Task: estimate the PBEsol on HSE06 geometries result for a substitutional yttrium atom (Y_Si) in Si (charge 0, spin 1/2, about C1 symmetry) (remark: sensitive to the k-mesh).
Answer: net unpaired spin on all silicon atoms combined 0.95 electrons and net unpaired spin on all yttrium atoms combined 0.05 electrons